Crystal, System, Method, Remark, Adsorption energy (negative if bound) [eV]
Al(C2H5)3 adsorbed on I-precovered (5.0 nm⁻²) Al-terminated Al3Ta(110), A = 1.4 nm², rev-vdW-DF2, this method missed its lab check on clean surfaces; an adsorbed state may be short-lived, -0.64